| Formula | System | Functional | Remark | Infrared intensity (per cell, field normal to the surface) [km/mol] |
|---|---|---|---|---|
| a-SiO2 surface at a coverage of 4.1 OH/nm² | band of the scissor of CH2 bonded to two C (mixed with the antisymmetric deformation of CH3 bonded to C; one mode per cell) at the reacting site after the step O-H* + Si(nPr)Cl3 → O-Si(nPr)Cl2* + HCl, 1.5 nm² cell | GGA-PBEsol | not checked against measurements; one small patch, and a learned potential made the glass; the product may have lower forms | 0.3 |
| otherwise H-covered Si(110) | band of the antisymmetric N-H stretch of NH2 bonded to Si (one mode per cell) at the reacting site after the step NH3(g) → NH2* + H* (at two bonded surface atoms (bare Si and bare Si)), 1.3 nm² cell | rev-vdW-DF2 | not checked against measurements; the product may have lower forms | 0.0 |
| β-Si3N4(0001) with 6.0 NH2 and 6.0 NH per nm² | band of the rock of NH2 bonded to Si (the higher in wavenumber of 2 such; 5 modes per cell) at the reacting site after the step N-MoF5* + N2H4 → N-MoF4(NHNH2)* + HF (earlier: MoF6 binds at N-H and loses F as HF; one surface proton had also moved), 1.5 nm² cell | rev-vdW-DF2 | not checked against measurements; the product may have lower forms; less sure, as it couples to atoms that were held | 13 |